Simulation summary

We ran r2SCAN ΔSCF on r2SCAN+rVV10 geometries on an O atom (bonded to H and C, and to Al of the surface; donating 2 H bonds to O) of intact adsorbed acetylacetone (enol) on Al2O3(1-102) (α phase, clean surface) (at a coverage of 0.82/nm²) (remark: at best metastable, as a reacted form is lower) and found that its binding energy Eb of the oxygen 1s level with respect to the vacuum level of the surface without adsorbates (calibrated to one measured line) is 539.96 eV, its XPS chemical shift of O 1s from the substrate component is 3.95 eV, its ΔBE_initial(O 1s) vs. substrate peak is 3.52 eV and its final-state (screening) contribution to the O 1s binding energy shift from the substrate line is 0.43 eV. We ran DFT-LDA on rock salt ZnO with Se on 4.17% of the anion sites (relaxed lattice, Zn48O46Se2 simulation cell) (remark: the same calculation in r2SCAN+rVV10 missed its lab check) and found that its ΔE vs. wurtzite (B4) is 270.2 meV per formula unit.